Calculated properties

trigonal MgCu7S5Se3 [P3m1], biaxial ε∥ = +1%, (0001) plane / HSE06 / DOS within ~0.4 eV of EF 0.613 states/eV per atom
orthorhombic Ru3Pt2PdNi6 [Pmm2], in the Fe3Pt2PdNi6 lattice / HSE06 / DOS within ~0.4 eV of EF 0.942 states/eV per atom
tetragonal Cr2RhCu [P4/mmm] / HSE12 / DOS within ~0.4 eV of EF 0.510 states/eV per atom / highest spin moment of any atom 3.768 Bohr magnetons
rhombohedral Y5Mn3Sb8 [R-3m] / PBEsol / DOS within ~0.4 eV of EF 0.545 states/eV per atom / spin polarisation in the vicinity of the Fermi level 31.35 % / highest spin moment of any atom 3.618 Bohr magnetons
monoclinic WTiSn2Se8 [C2/m], in the WTiSn2S8 lattice / HSE06 / DOS within ~0.4 eV of EF 0.310 states/eV per atom
tetragonal IrWO4 [I41md] / PBEsol / DOS within ~0.4 eV of EF 0.480 states/eV per atom
rhombohedral AmBi [R-3m] / r²SCAN / DOS within ~0.4 eV of EF 1.934 states/eV per atom / highest spin moment of any atom 6.594 Bohr magnetons
orthorhombic Sc6Ru3Pd2 [Immm] / TM / DOS within ~0.4 eV of EF 0.518 states/eV per atom
tetragonal Fe2Co9Cu [P4/mmm] / LDA / DOS within ~0.4 eV of EF 1.399 states/eV per atom / spin polarisation in the vicinity of the Fermi level -31.69 % / highest spin moment of any atom 2.312 Bohr magnetons
LaY5Bi6 [C2/m], -1.6% uniaxial strain along [100] / r²SCAN / DOS within ~0.4 eV of EF 0.125 states/eV per atom / energy difference ΔE with respect to the unstrained lattice 1.943 meV per atom / uniaxial stress (+ tensile, − compressive) -1.164 GPa
orthorhombic Nb2Se5 [Pmma] / PBEsol / DOS within ~0.4 eV of EF 0.724 states/eV per atom
tetragonal CrGaBr2F [P4/mmm], (001)-layered antiferromagnetic order / PBEsol+SOC / DOS within ~0.4 eV of EF 0.152 states/eV per atom / highest spin moment of any atom 3.571 Bohr magnetons / max. abs. orbital moment on a single atom 0.003 Bohr magnetons / energy relative to the FM-initialized state -37.13 meV per Cr atom
trigonal CoAg2Cu3Sn6 [P3m1] / HSE06 / DOS within ~0.4 eV of EF 0.317 states/eV per atom
triclinic Nb2MoWS6Se2 [P1], biaxial ε∥ = -2%, (001) plane / r2SCAN+D3(BJ) / DOS within ~0.4 eV of EF 0.427 states/eV per atom / energy difference ΔE with respect to the unstrained lattice 7.306 meV per atom / mean in-plane stress σ∥ (positive = tensile) -3.033 GPa
MnV5B8 [C2], -1% biaxial strain in the (100) plane / HSE06 / DOS within ~0.4 eV of EF 0.237 states/eV per atom / spin polarisation in the vicinity of the Fermi level -0.06 %
tetragonal Ir12Co2Ni [I4/m], ε_biax = +1.6% in the (001) plane, all other strains zero / r²SCAN / DOS within ~0.4 eV of EF 0.974 states/eV per atom / spin polarisation in the vicinity of the Fermi level -10.59 % / highest spin moment of any atom 2.051 Bohr magnetons
monoclinic Ir3PtPd3Al [C2/c], in the Ni3PtPd3Al lattice / PBEsol / DOS within ~0.4 eV of EF 0.872 states/eV per atom
monoclinic Cu3AlGa2Te6 [Cm], Cm ordered phase, 40% dissimilar pairs / LDA / DOS within ~0.4 eV of EF 0.185 states/eV per atom
monoclinic Ag2P2Se7 [C2/m] / PBEsol / DOS within ~0.4 eV of EF 0.700 states/eV per atom
MnFeCo6 [Pmmm] / HSE06 / DOS within ~0.4 eV of EF 0.311 states/eV per atom / spin polarisation in the vicinity of the Fermi level -36.51 % / highest spin moment of any atom 3.651 Bohr magnetons
orthorhombic Si8C2SnGe5 [Fmm2], sheared by +0.75% between the [100] and [010] axes / SOGGA11 / DOS within ~0.4 eV of EF 0.170 states/eV per atom
orthorhombic MnFeCo2Pb2 [Pmc21], in the MnFeCo2Ge2 lattice / PBEsol / DOS within ~0.4 eV of EF 0.914 states/eV per atom / spin polarisation in the vicinity of the Fermi level -32.99 % / highest spin moment of any atom 2.437 Bohr magnetons
monoclinic Hf4ZrSTe9 [Cm] / r²SCAN / DOS within ~0.4 eV of EF 0.202 states/eV per atom
trigonal TaMoCN [P3m1], P3m1 ordered phase, 19% dissimilar pairs / PBEsol / DOS within ~0.4 eV of EF 0.393 states/eV per atom / relative energy vs. the P3m1 ordering with 12% heteroatomic pairs 13.15 meV per atom